DFT results

| Formula | System | Method | Remark | C_Q(¹¹⁵In) [MHz] |
|---|---|---|---|---|
| amorphous InGaZnO$_{4}$ (a-InGaZnO$_{4}$) | In atom (bonded to 4 O; to 5 O without the defect; 3.62 Å from the defect) at an O vacancy holding one H (charge -1; as H on metal; the missing O was bonded to 2 In and 1 Zn; nearest metals In at 1.9 Å, Zn at 2.2 Å, In at 2.2 Å, Ga at 3.3 Å and Ga at 3.6 Å) | LAK on r2SCAN geometries | such values missed their lab check, which had only other elements; a learned potential made the glass; it may ionize in a larger cell; metals trap two of the electrons, and in HSE06 such forms are almost never as stable as charge +1; includes a lasting rearrangement of the glass; the sign means little, as η is near 1 | -186 |